Simulation summary

formula & space group & system & theory & remark & result \\
\hline
TiSi2 (titanium disilicide) & #70 & axes labelled so that c > b > a & DFT-r2SCAN & not checked against measurements & bulk ballistic conductance per unit area along [001] at room temperature 0.535 ×10¹⁵ S/m² \\
RhAl (rhodium aluminide) & #221 & - & PBEsol + non-self-consistent spin-orbit coupling on rescaled r²SCAN geometries & not checked against measurements & bulk ballistic conductance per unit area along [011] at room temperature 0.422 ×10¹⁵ S/m² \\
CoSi & P213 & - & DFT-r2SCAN & not checked against measurements & bulk ballistic conductance per unit area along [100] at room temperature 0.0657 ×10¹⁵ S/m² \\
RuSi (ruthenium monosilicide) & #221 & - & PBEsol + non-self-consistent spin-orbit coupling on rescaled r²SCAN geometries & not checked against measurements & bulk ballistic conductance per unit area along [110] at room temperature 0.431 ×10¹⁵ S/m² \\
Pt & Fm-3m & - & PBEsol + non-self-consistent spin-orbit coupling & not checked against measurements & bulk ballistic conductance per unit area along [001] at room temperature 1.76 ×10¹⁵ S/m² \\
RuAl (ruthenium aluminide) & #221 & - & PBEsol on rescaled r²SCAN geometries & not checked against measurements & bulk ballistic conductance per unit area along [1-10] at room temperature 1.37 ×10¹⁵ S/m² \\
Mo3Si (trimolybdenum silicide) & #223 & - & PBEsol on rescaled r²SCAN geometries & not checked against measurements & bulk ballistic conductance per unit area along [1-21] at room temperature 0.782 ×10¹⁵ S/m² \\
Al (aluminum) & #225 & - & RPBE on rescaled r²SCAN geometries & not checked against measurements & bulk ballistic conductance per unit area along [001] at room temperature 1.53 ×10¹⁵ S/m² \\
TaAs (tantalum arsenide) & #109 & - & PBEsol + non-self-consistent spin-orbit coupling on rescaled r²SCAN geometries & not checked against measurements & bulk ballistic conductance per unit area along [010] at room temperature 0.0330 ×10¹⁵ S/m² \\
Al1 Mo3 & #223 & - & PBEsol on rescaled r²SCAN geometries & not checked against measurements & bulk ballistic conductance per unit area along [10-1] at room temperature 0.485 ×10¹⁵ S/m² \\
Ir & Fm-3m & - & RPBE on rescaled r²SCAN geometries & not checked against measurements & bulk ballistic conductance per unit area along [001] at room temperature 2.01 ×10¹⁵ S/m² \\
WSi2 (tungsten disilicide) & #139 & - & PBEsol + non-self-consistent spin-orbit coupling on rescaled r²SCAN geometries & not checked against measurements & bulk ballistic conductance per unit area along [001] at room temperature 0.148 ×10¹⁵ S/m² \\